tetragonal KRbRuSe₂Cl₄ (I4̄m2)
functional: DFT-PBEsol
formation energy: -0.89 eV per atom

orthorhombic Hf₆Nb₂CrIn₃ (Cmmm)
functional: MACE-MPA-0 (machine-learned potential)
formation energy: -0.09 eV per atom

monoclinic WNb₃Si₃Ge (Pm)
functional: DFT (LDA)
formation energy: -0.28 eV per atom

rhombohedral Hf₂CS (R3̄m)
functional: DFT-PBEsol
formation energy: -1.35 eV per atom

trigonal Cd₃PbS₃Te (P3m1)
functional: PET-OMAD-S (machine-learned potential)
formation energy: -0.45 eV per atom

tetragonal ScCuAg₂ (P4mm)
functional: vdW-DF2
formation energy: -0.18 eV per atom

Hf2Nb3V3S12 (P1)
functional: DFT (LDA)
remark: doubtful: it includes the strain energy of another functional's geometry
formation energy: -1.17 eV per atom

ZrVCr4 (F-43m)
functional: mBEEF
formation energy: 0.26 eV per atom

tetragonal MgY₂ScAs (P4/mmm)
functional: SevenNet-0 (machine-learned potential)
formation energy: -0.38 eV per atom

tetragonal Sr₂AuAg (P4/mmm)
functional: DFT-PBEsol
formation energy: -0.46 eV per atom

rhombohedral KLi₂AsBr₆ (R3̄)
functional: GAM
remark: doubtful: it includes the strain energy of another functional's geometry
formation energy: -1.14 eV per atom

EuMnCoP2 (I-4m2)
functional: MACE-MPA-0 (machine-learned potential)
formation energy: -0.92 eV per atom

tetragonal Cs₂SCl₄Br₂ (I4/mmm)
functional: DFT-r2SCAN
formation energy: -1.18 eV per atom

orthorhombic Ba₄Li₃AgP₄ (Imm2)
functional: AM05
remark: doubtful: it includes the strain energy of another functional's geometry
formation energy: -0.87 eV per atom

tetragonal BaLa₃ (P4/mmm)
functional: PET-MAD-S 1.6 (machine-learned potential)
formation energy: 0.07 eV per atom

hexagonal YOs (P6₃/mmc)
functional: DFT-r2SCAN
formation energy: -0.27 eV per atom